Simulation summary

We ran r²SCAN on a Hg dopant on an Al site in aluminum nitride (AlN) (overall spin moment 2 μB when the defect charge is +1, 1 μB when it is 0) (remark: such values missed their lab check) and found that its relaxation energy (charge +1, from the geometry of charge 0) is 0.41 eV, its Huang Rhys factor (charge +1, from the geometry of charge 0) is 10, its effective phonon energy (charge +1, along the +1/0 configuration coordinate) is 25 meV, its relaxation energy (charge 0, from the geometry of charge +1) is 0.46 eV, its Huang Rhys factor (charge 0, from the geometry of charge +1) is 11 and its effective phonon energy (charge 0, along the +1/0 configuration coordinate) is 29 meV.
When an Al–vacancy defect pair (Al_Ga–V_O) in IGZO (InGaZnO4) (P2/m, #10) (with an ordered cation distribution, O site with local environment 1 Ga + 3 In, mean neighbour distance 2.15 Å, net spin moment 1 μB when the charge is +1 and 0 μB when it is 0, in a metastable geometry when it is 0) is calculated with r²SCAN (remark: one charge is never the lowest (negative U); the pair isn't bound at some charges; one charge would lose its carrier to a band; such values missed their lab check), the relaxation energy (charge +1, from the geometry of charge 0) is 0.81 eV, the Huang Rhys factor (charge +1, from the geometry of charge 0) is 37, the effective phonon energy (charge +1, along the +1/0 configuration coordinate) is 17 meV, the effective phonon energy (charge 0, along the +1/0 configuration coordinate) is 18 meV and the emission width at 0 K (hole capture at charge 0) is 0.42 eV.
When interstitial Si in 4H-SiC (P63mc) (net spin 0 μB at charge +4 and 1 μB at charge +3, in a metastable form at charge +4) is calculated with HSE06 (remark: one charge is never the lowest (negative U); an unsure charge correction; such values missed their lab check), the relaxation energy (charge +4, from the geometry of charge +3) is 0.34 eV, the Huang Rhys factor (charge +4, from the geometry of charge +3) is 6.5, the effective phonon energy (charge +4, along the +4/+3 configuration coordinate) is 44 meV, the relaxation energy (charge +3, from the geometry of charge +4) is 0.38 eV, the Huang Rhys factor (charge +3, from the geometry of charge +4) is 6.7 and the effective phonon energy (charge +3, along the +4/+3 configuration coordinate) is 48 meV.
We ran HISS on a C-vacancy complex (C_Si–V_Si) in silicon (Si) (overall spin moment 1 μB when the defect charge is -1, 0 μB when it is -2) (remark: the spin is unsure; such values missed their lab check) and found that its relaxation energy (charge -1, from the geometry of charge -2) is 0.41 eV, its Huang Rhys factor (charge -1, from the geometry of charge -2) is 22, its effective phonon energy (charge -1, along the -1/-2 configuration coordinate) is 18 meV, its relaxation energy (charge -2, from the geometry of charge -1) is 0.26 eV, its Huang Rhys factor (charge -2, from the geometry of charge -1) is 17 and its effective phonon energy (charge -2, along the -1/-2 configuration coordinate) is 15 meV.
When a Li interstitial defect in monoclinic hafnia (P21/c, #14) (overall spin moment 0 μB when the defect charge is +1, 1 μB when it is 0) is calculated with DD-r2SCAN (remark: one charge is never the lowest (negative U); from an extrapolated curve; such values missed their lab check), the relaxation energy (charge 0, from the geometry of charge +1) is 0.89 eV and the Huang Rhys factor (charge 0, from the geometry of charge +1) is 23.
We ran r²SCAN on As on O's site in beta-Ga2O3 (C2/m) (on the O site with 4 Ga neighbours at a mean 2.01 Å, net spin 0 μB at charge +3 and 1 μB at charge +2, in a metastable form at charge +2) (remark: it has rearranged away from the named sites; one charge is never the lowest (negative U); from an extrapolated curve; such values missed their lab check) and found that its relaxation energy (charge +2, from the geometry of charge +3) is 1.45 eV and its Huang Rhys factor (charge +2, from the geometry of charge +3) is 41.
We ran r²SCAN on a substitutional Cu impurity in germanium (Ge) (overall spin moment 1 μB when the defect charge is -2, 0 μB when it is -3) (remark: one charge would lose its carrier to a band; such values missed their lab check) and found that its relaxation energy (charge -2, from the geometry of charge -3) is 0.03 eV, its Huang Rhys factor (charge -2, from the geometry of charge -3) is 2.9, its effective phonon energy (charge -2, along the -2/-3 configuration coordinate) is 11 meV, its relaxation energy (charge -3, from the geometry of charge -2) is 0.05 eV, its Huang Rhys factor (charge -3, from the geometry of charge -2) is 3.6 and its effective phonon energy (charge -3, along the -2/-3 configuration coordinate) is 13 meV.
We ran DD-r2SCAN on a P dopant on an O site in corundum (aluminum oxide) (overall spin moment 1 μB when the defect charge is +4, 0 μB when it is +3) (remark: it has rearranged away from the named sites; an unsure charge correction; such values missed their lab check) and found that its relaxation energy (charge +4, from the geometry of charge +3) is 1.80 eV, its Huang Rhys factor (charge +4, from the geometry of charge +3) is 34, its effective phonon energy (charge +4, along the +4/+3 configuration coordinate) is 46 meV, its relaxation energy (charge +3, from the geometry of charge +4) is 1.88 eV, its Huang Rhys factor (charge +3, from the geometry of charge +4) is 32 and its effective phonon energy (charge +3, along the +4/+3 configuration coordinate) is 53 meV.